| compound | case | functional | VBM depth below vacuum [eV] |
|---|---|---|---|
| NaCl-type radium oxide (110) surface | d_slab = 10.0 Å | HSE06 | 3.00 |